DFT results

## cubic NbIr2Al (Fm-3m, cubic)
DFT (r2SCAN) results
density: 13.72 g/cm³
mean NN distance: 2.706 Å
a-axis length: 6.250 Å
⟨d⟩ from the Ir site to its 8 NNs: 2.706 Å

## NaZnP (P-6m2)
optB88-vdW results
lowest Γ-point phonon frequency excluding acoustic modes (imaginary reported as negative): 106.0 cm-1

## epsilon1-Cu3Ge (Pmmn, orthorhombic)
SCAN results
remark: doubtful: it includes the strain energy of another functional's geometry
formation energy from the elements: 0.0 eV/atom

## tetragonal FeCoNi2 (I4/mmm, tetragonal), (001) biaxial strain, ε = +2.4%
PET-OMat-S (machine-learned potential) results
volume: 11 Å³ per atom

## tetragonal Zr2Ta3NbN2 (P4mm, tetragonal), (001) biaxial strain, ε = -1.6%
hybrid DFT (HSE06) results
calculated band gap Eg: 0.0 eV

## Au2ZnGa3 (P42/mcm)
DFT (r2SCAN) results
average DOS within approximately ±0.4 eV of the Fermi level: 0.342 states/eV per atom

## rhombohedral Ti3Nb3Pd2 (R32, rhombohedral)
DFT-PBEsol results
R(589 nm): 70.03 %
n at 589 nm: 2.895
extinction coefficient at 589 nm: 4.844
n at 193 nm: 1.021
extinction coefficient at 193 nm: 2.488

## Nb6Pd7 (R-3m)
hybrid DFT (HSE06) results
volume: 16 Å³ per atom

## orthorhombic Sr4Al5Cd (Amm2, orthorhombic)
hybrid DFT (HSE06) results
average DOS within approximately ±0.2 eV of the Fermi level: 0.501 states/eV per atom

## monoclinic K2PdHg2Cl8 (C2/m, monoclinic)
r2SCANh results
calculated band gap Eg: 3.0 eV

## rhombohedral CaBi2ZrO6 (R3, rhombohedral)
SevenNet-0 (machine-learned potential) results
lowest Γ-point phonon frequency excluding acoustic modes (imaginary reported as negative): 69.20 cm-1

## Pd7Pb (Fm-3m), at 8 GPa
DFT (LDA) results
average DOS within approximately ±0.2 eV of the Fermi level: 1.241 states/eV per atom

## monoclinic Ni3PtAu2Cu9 (Cm, monoclinic)
DFT-PBEsol results
calculated band gap Eg: 0.0 eV

## orthorhombic BaRu2Ga5 (Immm, orthorhombic)
DFT (r2SCAN) results
a-axis length: 4.296 Å
cell length b: 7.120 Å
cell parameter along the c axis: 10.97 Å
density: 6.812 g/cm³
mean NN distance: 2.571 Å
smallest first-neighbour distance of gallium: 2.355 Å

## GaScO3 (R3m)
GW (G₀W₀@PBE) results
calculated lowest direct band-gap energy E_dir: 3.407 eV

## monoclinic Sr2InBiO2Te3 (Cm, monoclinic)
SevenNet-l3i5 (machine-learned potential) results
isotropic shear modulus μ (Hill approximation): 13.50 GPa
isotropic Young's modulus in the Voigt–Reuss–Hill (VRH) scheme: 35.72 GPa
ν_VRH: 0.323
longitudinal sound velocity vl (polycrystalline): 2.972 km s⁻¹
aggregate shear-wave velocity VS: 1.520 km s⁻¹
elastic Debye temperature θD: 165.3 K